Calculated properties

[PET-OMat-S (machine-learned potential)] RhPtO4 in Cmmm, orthorhombic, (010) surface plane, 12.8 Å film: surface energy per unit area = 0.98 J/m^2
[DFT-PBEsol] AlCo in P-6m2, Pt substituting for Co, 1 in 18: N(E) within ~0.4 eV of E_F = 0.722 states/eV per atom, DOS spin polarization near E_F = -15.89 %, maximum atom-resolved spin moment = 0.629 μ_B
[DFT-PBEsol] Au in Im-3m, cubic, Ta(Au) defect, 1 in 32: N(E) within ~0.4 eV of E_F = 0.304 states/eV per atom
[HSE06@PBE] Si5GeN8 in Pm, C substituting for N (site 5 of 8), 1 in 16: calculated largest energy gap near the Fermi level = 3.035 eV, calculated E_LUMO − E_HOMO = 1.875 eV, total spin magnetic moment of the cell = 1 μ_B, maximum atom-resolved spin moment = 0.225 μ_B
[DFT-PBEsol] HfSSe in C2/m, monoclinic, sheet, 5 layers: IP = 5.76 eV
[DFT (LDA)] Sn3STe2 in P-3m1, trigonal, (10-10) surface plane, 15.0 Å film: CBM depth below vacuum = 4.39 eV
[AM05] In2Ga2AlAs5 in R3m, (11-20) surface, 6.2 Å film: CBM depth below vacuum = 4.57 eV
[PW91] PtPd3Ni2Si3 in Amm2, orthorhombic, (010) surface plane, 21.1 Å film (remark: doubtful: it includes the strain energy of another functional's geometry): surface energy per unit area = 1.75 J/m^2